Computed values

Calculations on the La_{Zr}-Cl_{O} associate in monoclinic ZrO2 [P21/c] (charge -1, spin 1/2, on the O site with 3 Zr at a mean 2.09 Å, about C1 symmetry, nucleus: O with 4 Zr at 2.13 to 2.30 Å, 3.76 Å from the atom with the most spin) with r2SCAN on HSE06 geometries yield an eQV_zz/h at the ¹⁷O nucleus of -0.45 MHz and a Voronoi spin population of the atom of 0.021 electrons.
Calculations on N on O's site next to Si on Hf's site in HfO2 [Pca21] (charge 0, spin 1/2, on the O site with 3 Hf at a mean 2.10 Å, about C1 symmetry, nucleus: O with 1 Si at 1.73 Å and 2 Hf at 2.19 to 2.46 Å, 2.4 Å from the atom with the most spin) with r2SCAN on HSE06 geometries (remark: this charge is never the stable one; the electron may be partly the host's own) yield an eQV_zz/h at the ¹⁷O nucleus of -3.85 MHz and a Voronoi spin population of the atom of 0.077 electrons.